Computed values

According to PBEsol+D3(BJ), neutral selenium on the tellurium site in TeSe₅ [P1] (30-atom simulation cell, Te-rich chemical potentials) (remark: doubtful: it includes the strain energy of another functional's geometry) has a formation energy of 0.08 eV.
At the PW91 level, gallium on the magnesium site in SrMg₂FeH₈ [P3̄m1] (1-in-6 replacement) (remark: doubtful) shows a net spin moment of the cell of 0.428 μB and a largest spin moment on one atom of 0.087 μB.